Task: estimate the PBEsol + Landauer transport result for the Mo-decorated Σ3(112)/[1-10] STGB in fcc-Ir (substituted for Ir, areal solute concentration 2.76 atoms/nm²) (remark: the same calculation in r2SCAN missed its lab check on pure metals' clean boundaries; the solute hardly binds there; the solute's site lies off the boundary plane; may not be converged).
Answer: additional specific resistance due to the solute 0.070 fΩ m², area-normalized resistance 0.633 fΩ m², 1 − T̄ (T̄ = mean electron transmission probability) 56.0 % and areal Landauer conductance 0.8850 ×10¹⁵ S/m²

Q: What does r²SCAN + Landauer transport give for Sn solute at the hcp Ru (21-31) twin boundary (substituted for Ru, areal solute concentration 3.21 atoms/nm²) (remark: this method missed its lab check on pure metals' clean boundaries; may not be converged)?
A: The additional specific resistance due to the solute is 0.131 fΩ m², the area-normalized resistance is 0.898 fΩ m², the 1 − T̄ (T̄ = mean electron transmission probability) is 57.6 % and the areal Landauer conductance is 0.6416 ×10¹⁵ S/m².

Q: What does LAK + Landauer transport give for Mo at the Σ9 (114)[1-10] symmetric tilt grain boundary in fcc Rh (substituting for Rh, 0.82 solute atoms per nm²) (remark: the same calculation in r2SCAN missed its lab check on pure metals' clean boundaries; may not be converged)?
A: The additional specific resistance due to the solute is 0.019 fΩ m², the area-normalized resistance is 0.418 fΩ m², the 1 − T̄ (T̄ = mean electron transmission probability) is 50.0 % and the areal Landauer conductance is 1.196 ×10¹⁵ S/m².

Q: What does r²SCAN + Landauer transport give for Ru substituting for Si at the (101) twin boundary in C54 TiSi2 (1.24 solute atoms per nm², with a the shortest axis and c the longest) (remark: this method missed its lab check on pure metals' clean boundaries; may not be converged)?
A: The additional specific resistance due to the solute is 0.341 fΩ m², the area-normalized resistance is 1.32 fΩ m², the 1 − T̄ (T̄ = mean electron transmission probability) is 46.0 % and the areal Landauer conductance is 0.3476 ×10¹⁵ S/m².

Q: What does LAK + Landauer transport give for Ru on the Co site at the Σ9 (221)[1-10] symmetric tilt GB in CaF₂-type CoSi<sub>2</sub> (solute coverage of 2.36 nm⁻²) (remark: the same calculation in r2SCAN missed its lab check on pure metals' clean boundaries; may not be converged)?
A: The additional specific resistance due to the solute is -0.22 fΩ m², the area-normalized resistance is 1.83 fΩ m², the 1 − T̄ (T̄ = mean electron transmission probability) is 59.6 % and the areal Landauer conductance is 0.3258 ×10¹⁵ S/m².

Task: estimate the r²SCAN + Landauer transport result for the bcc W Σ5 (310)[001] symmetrical tilt grain boundary containing Cu (substituted for W, areal solute concentration 3.15 atoms/nm²) (remark: this method missed its lab check on pure metals' clean boundaries; may not be converged).
Answer: additional specific resistance due to the solute 0.31 fΩ m², area-normalized resistance 1.44 fΩ m², 1 − T̄ (T̄ = mean electron transmission probability) 55.7 % and areal Landauer conductance 0.3863 ×10¹⁵ S/m²

Q: What does PBEsol + Landauer transport give for the Σ3 (111) symmetric tilt grain boundary about the [1-10] axis in CsCl-type NiAl, with Ru substituting for Al (solute coverage of 7.04 nm⁻²) (remark: the same calculation in r2SCAN missed its lab check on pure metals' clean boundaries; may not be converged)?
A: The additional specific resistance due to the solute is -0.032 fΩ m², the area-normalized resistance is 0.648 fΩ m², the 1 − T̄ (T̄ = mean electron transmission probability) is 41.3 % and the areal Landauer conductance is 0.6372 ×10¹⁵ S/m².

Q: What does r²SCAN + Landauer transport give for Ni on the Al site at the Σ5 (310)[001] symmetric tilt grain boundary of L1_2 Al<sub>3</sub>Sc (solute coverage of 0.95 nm⁻²) (remark: this method missed its lab check on pure metals' clean boundaries; may not be converged)?
A: The additional specific resistance due to the solute is 0.060 fΩ m², the area-normalized resistance is 1.85 fΩ m², the 1 − T̄ (T̄ = mean electron transmission probability) is 51.7 % and the areal Landauer conductance is 0.2794 ×10¹⁵ S/m².